Computed values

rev-vdW-DF2 gives the reaction CCN* → C2* + N* on Al-terminated γ-TiAl(110) (remark: not checked against measurements) a reaction energy for separately adsorbed reactants and products of -0.80 eV.

LAK on r²SCAN geometries gives an O atom (bonded to 2 In and 2 Zn; 3.60 Å from the defect) at an O vacancy (charge +2; the missing O was bonded to 4 In; nearest metals In at 2.1 Å, In at 2.2 Å, In at 2.4 Å, In at 2.8 Å and In at 3.6 Å) in In-Zn-O in the amorphous phase (In:Zn at. ratio 5:1) (remark: such values missed their lab check; a learned potential made the glass) a ¹⁷O quadrupolar coupling constant C_Q of -3.69 MHz.